Calculated properties

monoclinic HfO$_2$ (P2$_1$/c, #14), lithium at an interstitial site neighboring tin substituting for hafnium ($\mathrm{Li_{i}}$–$\mathrm{Sn_{Hf}}$), charge 0, spin 1/2, about C1 symmetry, nucleus: Hf with 7 O at 2.03 to 2.27 Å, 3.94 Å from the atom with the most spin by PBEsol on HSE06 geometries (remark: this charge is never the stable one) → N↑ − N↓ in the atom's Voronoi cell 0.014 electrons
cubic Ag (Fm$\bar{3}$m, #225), Pt substituting for Ag at the (111) coherent twin boundary by r²SCAN (VASP) (remark: this method missed its lab check) → Δγ per 1% of sites (dilute random solution estimate) 0.5 mJ/m²
the gas-phase oxidative addition Ru(chd)(CO)2 + HF → RuH(chd)F(CO)2, chd: 1,3-cyclohexadiene by ωB97M-V//ωB97X-D3(BJ) (remark: this method missed its lab check on activation energies) → singlet TS enthalpy relative to isolated reactants (T = 298 K) 76.6 kJ/mol
gallium zinc oxide (amorphous, 1 Ga per 2 Zn), O atom (bonded to 1 Ga and 2 Zn; 2.79 Å from the defect) at an O vacancy holding one H (charge -1; as H on metal; the missing O was bonded to 1 Ga and 2 Zn; nearest metals Zn at 1.3 Å, Zn at 2.0 Å, Ga at 2.7 Å, Ga at 3.2 Å and Ga at 3.4 Å) by r²SCAN (remark: not checked against measurements; a learned potential made the glass; metals trap two of the electrons, and in HSE06 such forms are almost never as stable as charge +1; without the cell's charged background, about 0.2 eV higher per unit of positive charge; with the core hole its sign may differ) → ΔE$_B$(O 1s, initial state) with respect to the pristine-film O average -0.62 eV, ΔE$_B$(O 1s, initial state) with respect to the same site in the defect-free cell -0.06 eV
beta-Si$_3$N$_4$ (P6$_3$/m, #176), antisite silicon on the nitrogen sublattice neighboring germanium substituting for silicon (SiN–GeSi), charge +2, spin 1/2, on the N site with 3 Si at a mean 1.74 Å, about Cs symmetry, nucleus: Si with 3 N at 1.72 to 1.75 Å, 2.5 Å from the atom with the most spin, mean of 2 alike by HSE06 (remark: the isotropic part lacks core polarization) → ²⁹Si A-tensor principal component of least magnitude -192 MHz, ²⁹Si principal hyperfine coupling constant (intermediate in magnitude) -194 MHz, ²⁹Si principal hyperfine coupling constant of largest magnitude -256 MHz
SrTiO$_3$ in the cubic Pm-3m structure with 6.25% of the Ti atoms replaced by Sn (1.0×10²¹ cm⁻³), periodic array of neutral dopants, at the undoped r2SCAN lattice, no spin-orbit coupling by r²SCAN (remark: the same calculation in HSE06 missed its lab check; forms that distort the whole host were lower) → calculated doped-minus-undoped band gap difference using the host-like band edges 0.078 eV
near-interfacial V_O defect with one S atom added, a-SiO$_2$ on a-InGaZnO$_4$, 1.3 Å into the amorphous InGaZnO4 from interface 1 by HISS (remark: one site in one model; shallow levels aren't counted; the passivant doesn't stay bonded at the defect; includes a wider rearrangement of the stack; a more oxidized form may be more stable; its depth differs with its charge) → preferred charge state for a Fermi level at the valence band top of amorphous InGaZnO$_4$ 6 e
La$_2$Si$_2$O$_7$ (amorphous), reaction Si-O + NH3 → Si-NH2 + H-O of one molecule with one Si-O bond, lowest found in a search over such bonds by PBE0-D3(BJ) on r²SCAN+rVV10 geometries (remark: the same calculation in r2SCAN+rVV10 missed its lab check on reaction energies; a learned potential made the glass; the search is unsure in glasses with a metal) → E(product) − E(empty glass) − E(free molecule) -0.32 eV
Pd diffusion along the [1$\bar{1}$00] symmetric tilt boundary with a (11$\bar{2}$2) boundary plane in hcp Ru by RPBE (remark: the same calculation in r2SCAN missed its lab check) → E$_{seg}$ relative to the most stable bulk Ru site (negative = bound) -0.24 eV
zircon (ZrSiO$_4$), iridium substituting for silicon (IrSi) by r²SCAN → net atomic charge of Ir from Bader analysis, defect charge state +3 2.31 e, net atomic charge of Ir from Bader analysis, defect charge state +2 2.14 e, net atomic charge of Ir from Bader analysis, defect charge state +1 1.88 e, net atomic charge of Ir from Bader analysis, defect charge state 0 1.65 e, net atomic charge of Ir from Bader analysis, defect charge state -2 1.01 e, net atomic charge of Ir from Bader analysis, defect charge state -4 0.29 e
Dy2O3 (Ia-3), Ca on Dy's site, on the 8a site with 6 O neighbours at a mean 2.28 Å by r²SCAN with HSE06 band edges (remark: this method missed its lab check) → q$_{max}$ (stable charge states) 1 e
PbZr$_{0.5}$Ti$_{0.5}$O$_3$(001) thin-film capacitor (polar tetragonal P4mm phase) with O-terminated RuO$_2$(101) electrodes at zero bias (short circuit), 11 cation planes thick, ending in (Zr,Ti)O2, ordered alloy, rutile RuO2 strained to fit the film, abrupt single-domain model by PBEsol on r²SCAN+rVV10 geometries (remark: not checked against measurements; the electrode is strained by up to 5.5%; an electrode reconstructed; sensitive to spin) → normal component of the electric field within the film (negative if directed against the polarisation) -5.0 MV/cm
wurtzite BeO, selenium substituting for oxygen (SeO) by r²SCAN → minimum Se–O interatomic distance in charge state +6 1.74 Å, displacement of Se from the lattice site in charge state +6 1.25 Å, minimum Se–O interatomic distance in charge state +4 1.86 Å, displacement of Se from the lattice site in charge state +4 0.58 Å, minimum Se–O interatomic distance in charge state +3 1.87 Å, displacement of Se from the lattice site in charge state +3 0.36 Å
product complex of the gas-phase ligand exchange PtH2(MeCp)(CH3) + AlH3 → PtH3(MeCp) + AlH2(CH3), singlet by ωB97X-D3(BJ) → d(Pt–C) for the bond broken by the reaction 3.84 Å, Pt-C Mayer bond order (bond broken by the reaction) 0.00, d(Al–H) for the bond broken by the reaction 3.66 Å, Al-H Mayer bond order (bond broken by the reaction) 0.00, Pt–H distance (bond formed in the reaction) 1.56 Å, Mayer bond index of the Pt-H bond that the reaction creates 0.83
wurtzite AlN (P6$_3$mc, #186), hydrogen at an interstitial site neighboring carbon substituting for nitrogen ($\mathrm{H_{i}}$–$\mathrm{C_{N}}$), charge +4, C1 symmetry by r²SCAN (remark: the structure may be metastable in r2SCAN) → hydrogen–carbon bond distance in the defect center 1.077 Å, total spin magnetic moment 0 Bohr magnetons
cubic BN, gold substituting for boron (AuB) by r²SCAN → minimum Au–N interatomic distance in charge state -1 1.95 Å, displacement of Au from the lattice site in charge state -1 0.03 Å, minimum Au–N interatomic distance in charge state -2 1.97 Å, displacement of Au from the lattice site in charge state -2 0.02 Å
wurtzite GaN, oxygen substituting for nitrogen neighboring iron substituting for gallium (ON–FeGa), charge +1, spin 5/2, about Cs symmetry, nucleus: N with 1 Fe at 1.94 Å and 3 Ga at 1.95 to 1.96 Å, 1.94 Å from the atom with the most spin by HSE06 → N$_p$↑ − N$_p$↓ in the atom's PAW sphere 0.112 electrons
bare CoSi2(111), ending in a Si-Co-Si trilayer, Al atom (bonded to 3 N, and to Co of the surface) of intact adsorbed Al(NMe2)3, coverage 0.91 per nm² by PBEsol ΔSCF on r²SCAN+rVV10 geometries (remark: not checked against measurements) → core-level Al 2p3/2 binding-energy shift (relative to Al bonded to 3 N in gaseous Al(NMe2)3, after adding the adsorbate-free surface's work function) -0.21 eV
amorphous oxide with a metal composition of In:Ga:Zn = 1:1:4, O atom (bonded to 1 In, 1 Ga and 1 Zn; 3.54 Å from the defect) at an O vacancy (charge 0; the missing O was bonded to 1 In and 2 Zn; nearest metals Zn at 1.6 Å, Zn at 1.7 Å, In at 1.8 Å, Zn at 2.8 Å and In at 3.0 Å) by r²SCAN (remark: such values missed their lab check; a learned potential made the glass) → ¹⁷O QCC (C_Q) 4.62 MHz, quadrupolar asymmetry 0.86
Ge on Ga's site with added H near the interface of Si3N4 on the polar faces of GaN, 3.2 Å into the GaN from interface 1, the Ga face, (0001), of GaN against Si3N4 by HSE06 (remark: one site in one model; not checked against measurements) → hydrogen binding energy (positive when bound, relative to the free atom) for a charge-conserving reaction at q = 0 1.72 eV, binding energy relative to an isolated H atom with the Fermi level at the conduction band minimum of GaN (positive = bound) 1.30 eV
zinc-blende GaP, mercury substituting for gallium (HgGa), in its lowest form at each charge by r²SCAN (remark: not checked against measurements) → relaxation volume at charge -1, Fermi level at the top of the valence band 8.3 Å3, charge-state -1 relaxation volume, Fermi level pinned to the conduction band edge 11.4 Å3, dE_f/dε_∥ ((001) biaxial strain, tension positive, charge state -1, E$_F$ = E$_{VBM}$) -52 meV/%, rate of change of formation energy with axial tensile strain, stress applied along [110] only, charge -1, electron chemical potential at the valence band maximum -26 meV/%
Si0.5Ge0.5(100)-(2×1), with one H on each dimer atom, N atom (in C6H18N3Ti; bonded to 2 C and Ti; one of 3 alike) of the adsorbed product of the step Si-H* + Ti(NMe2)4 → Si-Ti(NMe2)3* + HNMe2, coverage 0.82 per nm² by PBEsol ΔSCF on r²SCAN+rVV10 geometries (remark: its lab check passed, but had no case like this; one random arrangement of the alloy; the product may have lower forms) → N 1s BE (vs. E$_{vac}$ of the adsorbate-free surface, one-point calibration to experiment) 403.04 eV
amorphous Ga-Zn oxide (Ga:Zn = 5:1), O atom (of a hydroxyl; neighbours Ga at 1.87 Å (which has 5 O), Ga at 1.94 Å (5 O); H at 0.994 Å; 0.99 Å from the defect) at interstitial H (charge +1; as a hydroxyl; nearest metals Ga at 2.4 Å, Ga at 2.4 Å, Ga at 2.6 Å, Zn at 2.7 Å and Zn at 3.1 Å) by LAK with a full core hole on r²SCAN geometries (remark: such values missed their lab check; a learned potential made the glass) → O K-edge onset energy relative to that of the same atom in the defect-free cell 1.88 eV, defect-induced shift of the same atom's O K-edge absorption centroid 1.83 eV
diamond (C), substitutional molybdenum (MoC), charge +2, Mo relaxed off the site, no free-carrier scattering, 1e20 defects/cm³ by PBEsol (partly with r²SCAN force constants) + T-matrix and Boltzmann transport (remark: the same calculation in r2SCAN missed its lab check on dopants that give free carriers; from a small supercell, whose images affect the defect strongly) → lattice thermal conductivity (LTC) at T = 200 K 666 W m⁻¹ K⁻¹, lattice thermal conductivity (LTC) at T = 400 K 354 W m⁻¹ K⁻¹, lattice thermal conductivity (LTC) at T = 600 K 319 W m⁻¹ K⁻¹